We ran optB88-vdW//r²SCAN+rVV10 on the reaction Si(nPr)(OMe)3 → Si(nPr)(OMe)2* + OMe* (Si(nPr)(OMe)3 = trimethoxy(propyl)silane) on clean (0001) facet of Co (lateral cell area: 1.47 nm²) (remark: r2SCAN+rVV10 missed its lab check on barriers; a higher saddle may lie on the way; a lower path may exist) and found that its barrier height measured from the adsorbed state is 1.02 eV and its ΔETS (vs. separated reactants) is -0.32 eV.
We ran ωB97M-V//r²SCAN+rVV10 on the reaction Ge-H* + SiHCl3 → Ge-SiHCl2* + HCl on Ge(100)-(2×1), with one H on each dimer atom (1.28 nm² cell) (remark: r2SCAN+rVV10 missed its lab check on barriers) and found that its barrier height measured from the adsorbed state is 1.99 eV and its ΔETS (vs. separated reactants) is 1.56 eV.
We ran r²SCAN+rVV10 on the reaction [C5H4N]H* + MoO2Cl2 → [C5H4N]MoO2Cl* + HCl at a full inhibitor layer of pyridine (bound by pyridine → C5H4N* + H*; 2.0 per nm²) on a-MoO3 with 4.1 OH/nm² (Mo native oxide model) (lateral cell area: 1.46 nm²) (remark: not checked against measurements; a structure isn't fully relaxed; from a constrained structure, not a true saddle; its electronic state is in doubt; one patch of a glass that a learned potential made) and found that its barrier height measured from the adsorbed state is 1.36 eV.
When the reaction Ru(CO)3(dmbd·H)* + H2 → Ru(CO)2(dmbd·H)(H2)* + CO on TiN(111), with a full layer of O in the places of the next N, and H on one O in three, carrying the product of O-H* + Ru(dmbd)(CO)3 → O-Ru(CO)3(dmbd·H)* (lateral cell area: 0.93 nm²) is calculated with rev-vdW-DF2//r²SCAN+rVV10 (remark: not checked against measurements; includes a rearrangement of the surface), the barrier height measured from the adsorbed state is 0.71 eV.
When the reaction Ge-H* + MoF6 → Ge-F* + MoHF5 on H-terminated Si0.5Ge0.5(100)-(2×1) (one H per dimer atom) (lateral cell area: 1.22 nm²) is calculated with HSE06-D3(BJ)//r²SCAN+rVV10 (remark: r2SCAN+rVV10 missed its lab check on barriers; a higher saddle may lie on the way; an electron probably moves on adsorption; its electronic state is in doubt; one random arrangement of the alloy; the path was followed in a higher electronic state), the barrier height measured from the adsorbed state is 0.94 eV.
When the reaction HfCp(NMe2)3 → Hf(C5H5)(NMe2)2* + NMe2* (HfCp(NMe2)3 = (cyclopentadienyl)tris(dimethylamido)hafnium) on clean NiAl(110) (lateral cell area: 0.92 nm²) is calculated with optB88-vdW//r²SCAN+rVV10 (remark: r2SCAN+rVV10 missed its lab check on barriers; crowded by its periodic images; the saddle may be that of another motion), the barrier height measured from the adsorbed state is 0.60 eV and the ΔETS (vs. separated reactants) is -0.86 eV.
We ran r²SCAN+rVV10 on the reaction Ru(dmpd)* + H2 → RuH* + Hdmpd on amorphous Ta2O5 with 4.7 OH per nm², functionalized through O-H* + Ru(dmpd)2 → O-Ru(dmpd)* + Hdmpd, dmpd = dimethylpentadienyl (lateral cell area: 1.27 nm²) (remark: not checked against measurements; one patch of a glass that a learned potential made; the precursor's own reaction is doubtful; the reference surface relaxed to a lower form; the saddle covers only part of the step; the slab has a lower form) and found that its barrier height measured from the adsorbed state is 0.23 eV and its ΔETS (vs. separated reactants) is -0.21 eV.
When the reaction N-H* + HfCl4 → N-HfCl3* + HCl on Si(100)-(2×1), with one NH2 and one H on each dimer, and every NH2 on the same side of the row (1.18 nm² cell) is calculated with ωB97M-V//r²SCAN+rVV10 (remark: r2SCAN+rVV10 missed its lab check on barriers), the barrier height measured from the adsorbed state is 1.40 eV and the ΔETS (vs. separated reactants) is -0.66 eV.
We ran optB88-vdW//r²SCAN+rVV10 on the reaction Ru(cymene)(chd·H)* + H2 → Ru(chd·H)(H2)* + cymene (with further changes of bonds) on amorphous SiO2 with 4.1 OH per nm², carrying the product of O-H* + Ru(cymene)(chd) → O-Ru(cymene)(chd·H)* (1.45 nm² cell) (remark: not checked against measurements; a lower path may exist; one patch of a glass that a learned potential made; the precursor's own reaction is doubtful; the saddle covers only part of the step; the slab has a lower form) and found that its barrier height measured from the adsorbed state is 1.40 eV and its ΔETS (vs. separated reactants) is 1.21 eV.
We ran rev-vdW-DF2//r²SCAN+rVV10 on the reaction C12H28NSi* → CH2* + C11H26NSi* at a full inhibitor layer of (dimethylamino)dimethyl(octyl)silane (bound by SiMe2(nOct)(NMe2) → SiC12H28N* + ½ H2; 1.9 per nm²) on clean (0001) facet of Ru (lateral cell area: 1.57 nm²) (remark: r2SCAN+rVV10 missed its lab check on layers' densities and losses; some of the layer's molecules broke further as it was packed; the reference surface relaxed to a lower form) and found that its activation barrier is 0.27 eV.
We ran rev-vdW-DF2//r²SCAN+rVV10 on the reaction C8H20NSi* + H2O → SiMe2(nBu)(NMe2) + OH* at a full inhibitor layer of butyl(dimethylamino)dimethylsilane (bound by SiMe2(nBu)(NMe2) → SiC8H20N* + ½ H2; 2.0 per nm²) on bare W(110) (1.48 nm² cell) (remark: r2SCAN+rVV10 missed its lab check on layers' densities and losses; a higher saddle may lie on the way) and found that its barrier height measured from the adsorbed state is 0.73 eV and its ΔETS (vs. separated reactants) is 0.60 eV.
We ran r²SCAN+rVV10 on the reaction HfCp2Cl2 → Hf(C5H5)Cl2* + C5H5* (with further changes of bonds; HfCp2Cl2 = dichlorobis(cyclopentadienyl)hafnium) on amorphous-like RuO2 layer on Ru(0001) with 3.8 surface OH per nm² (modelling Ru's native oxide) (lateral cell area: 1.57 nm²) (remark: this method missed its lab check on barriers; a lower path may exist; includes a rearrangement of the surface; one patch of a glass that a learned potential made; other bonds change too) and found that its barrier height measured from the adsorbed state is 1.02 eV.